DFT results

| Crystal | Symmetry | System | Theory | Remark | Result |
|---|---|---|---|---|---|
| GaN (gallium nitride) | - | rhenium at the gallium position, net spin 0 μB at charge +4 and 1 μB at charge +3 | DD-r2SCAN | an unsure charge correction; such values missed their lab check | emission FWHM at 0 K for electron capture in charge state +4 0.45 eV |
| adsorbate-free Si(100) with buckled Si-Si dimers in a p(2×2) arrangement | - | C atom (bonded to 3 H and C; one of 2 alike) of intact adsorbed acetone, coverage 0.85 per nm² | r2SCAN ΔSCF on r2SCAN+rVV10 geometries | not checked against measurements | core-level C 1s binding-energy shift (relative to C bonded to 3 H and C in gaseous acetone) -1.66 eV; initial-state part of the C 1s shift (relative to C bonded to 3 H and C in gaseous acetone) 0.25 eV; final-state (screening) part of the C 1s shift (relative to C bonded to 3 H and C in gaseous acetone) -1.91 eV |
| C2H6-adsorbed hydroxylated anatase TiO2 (001) surface, 4.7 terminal OH groups/nm² | - | coverage 0.78 per nm², intact | rev-vdW-DF2//r2SCAN+rVV10 | not checked against measurements; the real surface's reconstruction is left out | electronic adsorption energy ΔE_ads, exothermic negative -0.21 eV |
| CuAl2 intermetallic | I4/mcm | vacancy-mediated palladium diffusion, on Al's site, paired with a vacancy of Al | r²SCAN | - | palladium Bader net charge in the minimum-energy state -1.24 e; m_Pd, lowest-energy state 0.0 μ_B; relaxation volume in the lowest-energy state -6.2 Å^3; shortest Pd-Al distance in the lowest-energy state 2.50 Å; shortest Pd-Cu distance in the lowest-energy state 2.69 Å |